First-principles data

crystal; symmetry; case; method; remark; result
amorphous phase of In-Ga-Zn-O with 3:1:1 cation stoichiometry; -; In atom (bonded to 5 O at 2.05 to 2.31 Å) (the lower in coupling of 2 such), quenched, defect-free, sample ID 2; r2SCAN with semicore states; "such values missed their lab check, which had only other elements; a learned potential made the glass"; quadrupole coupling C_Q of ¹¹⁵In -267 MHz
β-Ga2O3(-201) capped with amorphous Al2O3; -; mean line of the regular O atoms inside the β-Ga2O3 in a stack; r2SCAN ΔSCF on HSE06 geometries; "one small model of the interface; the glass has partly ordered"; core-level O 1s binding energy (from the valence band maximum of β-Ga2O3, calibrated to one measured line) 528.56 eV
Si28B6P4O75 model of BPSG with three B and two P for every 14 Si; -; reaction Si-O + H2 → Si-H + H-O of one molecule with one Si-O bond, attack at the Si of one SiO4 unit, 1.61 Å bond taken as typical, leaving O shared by 2 Si with a bridging angle of 137°; rev-vdW-DF2 on r2SCAN+rVV10 geometries; "the same calculation in r2SCAN+rVV10 missed its lab check on reaction energies; the glass is a bond-switching model"; reaction energy (from the free gas and the empty glass, negative if favourable) 1.32 eV
acetic acid adsorbed on hydroxylated monoclinic HfO2(-111), with 2.3 terminal OH and 2.3 bridging OH per nm²; -; coverage 0.76 per nm², reacted: split into C2H3O2 (on Hf) and H (on O), 1 O-H bond opened; r2SCAN+rVV10; "not checked against measurements; other products may be lower"; reactive adsorption energy from the gas (negative if exothermic) -2.51 eV
amorphous gallium-zinc oxide (1:5 Ga:Zn); -; "Zn atom (bonded to 4 O; 3.53 Å from the defect) at interstitial H (charge -1; as a hydroxyl; nearest metals Zn at 2.3 Å, Zn at 2.4 Å, Ga at 2.5 Å, Zn at 2.5 Å and Zn at 2.6 Å)"; LAK on r2SCAN geometries; "such values missed their lab check; a learned potential made the glass; it may ionize in a larger cell; metals trap two of the electrons, and in HSE06 such forms are almost never as stable as charge +1; includes a lasting rearrangement of the glass"; quadrupole coupling C_Q of ⁶⁷Zn -16.1 MHz
amorphous InGaZnO4; -; "O atom (bonded to 1 In, 1 Ga and 1 Zn; 2.96 Å from the defect) at an O vacancy holding one H (charge -1; as H on metal; the missing O was bonded to 1 In, 1 Ga and 1 Zn; nearest metals Zn at 2.0 Å, In at 2.1 Å, Ga at 2.2 Å, Ga at 2.6 Å and Ga at 2.9 Å)"; HSE06 on r2SCAN geometries; "such values missed their lab check; a learned potential made the glass; it may ionize in a larger cell; metals trap two of the electrons, and in HSE06 such forms are almost never as stable as charge +1"; quadrupole coupling C_Q of ¹⁷O 5.69 MHz
low quartz (SiO2); -; nitrogen replacing oxygen (N_O), μi = μi(pure element) for every species; r2SCAN with HSE06 band edges; not checked against measurements; "formation energy with Fermi level in mid gap 5.17 eV; most stable charge with Fermi level in mid gap -1 e"
amorphous In-Ga-Zn oxide (In:Ga:Zn = 2:2:1); -; O atom (bonded to 3 In and 1 Zn at 2.04 to 2.43 Å), defect-free, quenched sample 6; HSE06 on r2SCAN geometries; "such values missed their lab check; a learned potential made the glass"; quadrupole coupling C_Q of ¹⁷O 4.04 MHz
Si-O bond breaking by HF(aq) in SiO2 modeled as a Si(OH)2F-OSi(OH)3 cluster; -; with 3 extra explicit water molecules and 1 M etchant, via an associative route; ωB97M-V/C-PCM//B3LYP-D4; this method missed its lab check; "Gibbs energy of the reactant complex relative to the separated reactants (25 °C) 18.0 kJ/mol; Gibbs energy of the first transition state relative to the separated reactants (Si-F forms, 25 °C) 40.2 kJ/mol; Gibbs energy of the first intermediate relative to the separated reactants (adduct, 25 °C) 25.2 kJ/mol; Gibbs energy of the second transition state relative to the separated reactants (H transfer, 25 °C) 38.9 kJ/mol; Gibbs energy of the second intermediate relative to the separated reactants (adduct, 25 °C) 30.8 kJ/mol; Gibbs energy of the third transition state relative to the separated reactants (Si-O breaks, 25 °C) 33.2 kJ/mol"
amorphous Ga2O3; -; "O atom (bonded to 3 Ga; 3.59 Å from the defect) at an O vacancy holding two H (charge +2; as one H on metal and a hydroxyl; the missing O was bonded to 3 Ga; nearest metals Ga at 1.8 Å, Ga at 1.9 Å, Ga at 2.2 Å, Ga at 2.8 Å and Ga at 2.9 Å)"; HSE06 on r2SCAN geometries; "such values missed their lab check; a learned potential made the glass"; quadrupole coupling C_Q of ¹⁷O -3.39 MHz
pair of neutral Au and Tl atoms in vacuum; -; lowest-energy state found, with respect to the isolated atoms; scalar-relativistic LDA; not checked against measurements; "interaction energy (0.45 Å apart) 8281.3 eV; interaction energy (0.5 Å apart) 5761.7 eV; interaction energy (0.6 Å apart) 3028.9 eV; interaction energy (0.7 Å apart) 1711.1 eV; interaction energy (0.8 Å apart) 1008.1 eV; interaction energy (0.9 Å apart) 614.8 eV"
VSi2; P6222; V on Si's site; RPBE + dilute-defect thermodynamics; not checked against measurements; effective formation energy at low temperature (stoichiometric crystal) 1.95 eV
Al0.67Sc0.33N:Ti,C (layered hexagonal, planarity enforced, Ti = 4.17% of cations, C = 4.17% of anions); -; zero pressure, one Al30Sc16Ti2C2N46 SQS; r2SCAN; not checked against measurements; energy relative to the wurtzite phase 78.5 meV per formula unit
gas-phase dissociative ionization e⁻ + Ru(tBu-dad) → Ru + tBu-dad⁺ + 2 e⁻; -; tBu-dad: 1,4-di-tert-butyl-1,4-diazabutadiene; PBE0-D3(BJ)//ωB97X-D3(BJ); "not checked against measurements; a ground state's spin is unsure; an atom's spin-orbit lowering may be too small"; thermochemical threshold energy at 0 K 10.52 eV
alpha-Al2O3; R-3c; Cl on O's site next to interstitial H, charge +1, spin 1/2, about C1 symmetry, nucleus: O with 4 Al at 1.84 to 1.98 Å and 1 H at 2.01 Å, 2.01 Å from the atom with the most spin; DD-PBE0 on HSE06 geometries; this charge is never the stable one; "isotropic ¹⁷O hyperfine coupling a -36.5 MHz; axial ¹⁷O hyperfine coupling b (A∥ = a + 2b) -9.12 MHz; quadrupole coupling eQVzz/h of ¹⁷O 2.11 MHz; net spin on the atom (in its Voronoi cell) 0.049 electrons"
cobalt silicide CoSi2; Fm-3m; C1 (fluorite) structure, fully relaxed tensile deformation in the [111] direction; r2SCAN; -; Young's modulus (at small strain) 265 GPa